With r2SCAN+rVV10, we obtain for the reaction Te-O + NH3 → Te-NH2 + H-O of one molecule with one Te-O bond in amorphous phase of TeO2 (one representative site, d(Te–O) = 1.99 Å, ∠Te–O–Te = 123°, attacked Te bound to 4 O, leaving O to 2 Te) (remark: a learned potential made the glass; other bonds change too; the attacked bond doesn't fully break) a zero-point energy correction to the reaction energy (relative to the free gas and the empty glass) of 0.10 eV.

With r2SCAN+rVV10, we obtain for the reaction N-TiCl3* + NH2 → N-TiCl2(NH2)* + Cl (ligand's substitution by a radical; following N-H* + TiCl4 → N-TiCl3* + HCl; the grafted Ti is bonded to one N and two NH of the surface) on TiN(111) with a full monolayer of NH in the next-layer N positions (slab model with a 0.93 nm² lateral cell) a zero-point energy correction to the reaction energy from the separated reactants to the separated products of 0.13 eV.

Calculations on the reaction F* + SiMe3* → SiMe3F (ligand's removal by a reducing agent's fragment; following SiMe3F → SiMe3* + F*; the grafted Si is bonded to three W of the surface) on bare W(110) (1.13 nm² cell) with r2SCAN+rVV10 (remark: other bonds change too) yield a zero-point correction to ΔE_rxn, to the separated products of 0.04 eV.

With r2SCAN+rVV10, we obtain for the ligand transfer F* + PCl3 → Cl* + PFCl2, which hands Cl to a top Zn atom (originally bonded to 4 F and 1 O) on fluorinated wurtzite ZnO(10-10) with 11.9 F/nm² (periodic surface cell, 1.34 nm² in area) (remark: the product has a lower form; the surface is metastable, as it has a lower form) a zero-point energy correction to the reaction energy, from separated reactants to separated products of 0.02 eV.

Calculations on the etch step (*Si)2(*SiCl)CCl + Cl(g) → (*Si)(*SiCl)CCl2 + *Si• (Cl• breaking the C-Si back bond, from the C side; C in place of the reacting Si atom) on Si(100)-(2×1), with one Cl on each dimer atom (1.18 nm² cell) with r2SCAN+rVV10 (remark: other bonds change too; without the halogen atom's spin-orbit coupling) yield a zero-point correction to ΔE_r, infinitely separated reactants to product of 0.04 eV.

With r2SCAN+rVV10, we obtain for the reaction O-AlMe(OiPr)* + NH2 → O-AlMe(OCMe2)* + NH3 (hydrogen abstraction by a radical; following O-H* + AlMe2(OiPr) → O-AlMe(OiPr)* + CH4; the grafted Al is bonded to one O and one OH of the surface) on α-cristobalite SiO2(101) at a hydroxyl coverage of 4.9 nm⁻² (one OH per silanol Si) (simulation box cross-sectional area: 1.63 nm2) (remark: other bonds change too) a zero-point energy correction to the reaction energy (separated reactants to separated products) of 0.06 eV.

Calculations on the reaction Ga-O + H2S → Ga-SH + H-O of one molecule with one Ga-O bond in amorphous Ga2O3 (at one 1.85 Å bond picked as typical, with the attacked Ga bonded to 5 O, and the leaving O to 2 Ga at an angle of 126° to the bond) with r2SCAN+rVV10 (remark: a learned potential made the glass; other bonds change too; the attacked bond doesn't fully break) yield a zero-point energy correction to the reaction energy (relative to the free gas and the empty glass) of 0.19 eV.

With r2SCAN+rVV10, we obtain for the reaction Si-O + H2S → Si-SH + H-O of one molecule with one Si-O bond in amorphous phase of HfSiO4 (one bond selected for low E_TS, r = 1.6 Å, CN(attacked Si) = 4 O, CN(leaving O) = 2 Si, θ(Si–O–Si) = 130°) (remark: a learned potential made the glass; the molecule splits at another bond first; the attacked bond doesn't fully break) a zero-point energy correction to the reaction energy (relative to the free gas and the empty glass) of 0.16 eV.

Calculations on the etch step (*N)2(*NH)SiCl + HF(g) + HF(g) → (*N)2SiClF + *NH2 + HF(g) (HF breaking the Si-N back bond (to *NH), with a second HF as the proton's relay) on β-Si3N4(0001) at surface densities of 6.0 Cl nm⁻² and 6.0 NH nm⁻² (simulation box with 1.50 nm² in-plane area) with r2SCAN+rVV10 (remark: the path runs on past a lower adduct) yield a zero-point energy correction to the reaction energy from separated reactants to separated products of 0.14 eV.

With r2SCAN+rVV10, we obtain for the etch step *Al + *OH + HCl(g) + H2O(g) → *Al-Cl + H2O(g) + H2O(g) (HCl turning OH into H2O, with H2O as the proton's relay) on AlN(0001) (top-layer Al sites: 75% Al-OH, 25% Al-H2O) (simulation box with 1.00 nm² in-plane area) (remark: other bonds change too; the polar slab has an unscreened field; the product has a lower form; the surface is metastable, as it has a lower form) a zero-point energy correction to the reaction energy from separated reactants to separated products of 0.07 eV.

Calculations on the etch step PF3(g) → F (on 1 Al) + PF2 (on 2 Al and 1 O) (PF3 breaking its P-F bond) on Al2O3(1-102) (α phase, clean surface) (simulation box with 1.22 nm² in-plane area) with r2SCAN+rVV10 yield a zero-point term in the energy of reaction, referenced to the separated reactants of 0.01 eV.

Calculations on the reaction Si2Cl6(g) → SiCl3* + SiCl3* (dissociative adsorption; the two halves go to opposite ends of two neighbouring dimers) at whichever two nearby dimer atoms give the lowest path (bare Ge and bare Ge) on bare germanium (001) wafer surface, 2×1 reconstructed (slab model with a 2.56 nm² lateral cell) with r2SCAN+rVV10 yield a change in the product's energy relative to the separated reactants on including ZPE of 0.01 eV.

Calculations on the etch step (*Si)GeCl3 + Cl2(g) → *SiCl + GeCl4(g) (Cl2 breaking the last Ge-Si back bond; once the site has reacted with 2 Cl2) on Si0.5Ge0.5(100)-(2×1), with one Cl on each dimer atom (at the Ge that starts bonded to Cl at 2.18, Cl at 2.18, Cl at 2.19, Cl at 2.77 and Si at 2.53 Å, whose 2.53 Å bond breaks, 1.22 nm² cell) with r2SCAN+rVV10 (remark: includes the strain of a crowded layer; may include the relief of strain in an etched pit; one random arrangement of the alloy) yield a zero-point energy correction to the reaction energy from separated reactants to separated products of 0.03 eV.